DFT results

## Ge/GaAs0.625P0.25Sb0.125, pseudomorphic on MgS(110)
HSE06 + SOC results
valence-band offset (first layer minus the second layer): 0.487 eV
computed band gap E_g of the first layer: 0.713 eV
computed band gap E_g of the second layer: 1.33 eV